{"formula": "tetragonal Ti3Fe4Si (titanium iron silicide)", "sg": "P4/mmm, tetragonal", "xc": "phonons alone in PBEsol, at 300 K", "electron MFP at 300 K [nm]": 68.1}
{"formula": "rhombohedral NaAuCd4As2 (sodium gold cadmium arsenide)", "sg": "R-3m, rhombohedral", "xc": "phonons alone in PBEsol, at 300 K", "electron MFP at 300 K [nm]": 21.9}
{"formula": "trigonal YH (yttrium hydride)", "sg": "P-3m1, trigonal", "xc": "phonons alone in PBEsol, at 300 K", "electron MFP at 300 K [nm]": 9.8}
{"formula": "orthorhombic La-Sn compound LaSn", "sg": "Cmcm, orthorhombic", "xc": "phonons alone in PBEsol, at 300 K", "electron MFP at 300 K [nm]": 5.1}
{"formula": "tetragonal ZrSiSe", "sg": "P4/nmm, tetragonal", "xc": "phonons alone in PBEsol, at 300 K", "electron MFP at 300 K [nm]": 26.8}
{"formula": "tetragonal Zr-Au-In compound ZrAuIn2", "sg": "P4/mmm, tetragonal", "xc": "phonons alone in r²SCAN, at 300 K", "electron MFP at 300 K [nm]": 9.0}
{"formula": "tetragonal Zr2Si2SbTe", "sg": "P4mm, tetragonal", "xc": "phonons alone in PBEsol, at 300 K", "electron MFP at 300 K [nm]": 13.1}
{"formula": "tetragonal Lu-Zr-Tc-Zn compound LuZrTcZn", "sg": "P4mm, tetragonal", "xc": "phonons alone in PBEsol, at 300 K", "electron MFP at 300 K [nm]": 5.3}